DFT results

RPBE//rev-vdW-DF2 run on the reaction CH3CH(CH3)NCHCHNC(CH2)CH3* → CH3CH(CH3)NCHCHNC(CH)CH3* + H* on Al/Co-terminated CoAl(110) (remark: the program warned about an electronic state) finished: forward activation barrier from the adsorbed reactant = 0.28 eV, transition-state energy relative to the gas-phase reactant = -1.11 eV
DFT-HSE06 run on polar o-ZrO2 with 12.5% of the cations replaced by Al, placed by filling adjacent cation planes normal to its b axis in turn, and 3.12% of the O sites vacant for compensation, zero external stress, Zr28Al4O62 periodic cell, one domain, index 1 for the long axis and 3 for the polar axis, pointing along P relative to fluorite (remark: not checked against measurements; the polar phase is strongly distorted) finished: piezoelectric tensor component d33 = -1.0 pm/V, piezoelectric tensor component d31 = -0.5 pm/V, piezoelectric tensor component d32 = -1.4 pm/V, piezoelectric tensor component d15 = -4.4 pm/V, piezoelectric tensor component d24 = 17.6 pm/V, effective thin-film piezoelectric constant d33,f, clamped in plane, along c = -1.52 pm/V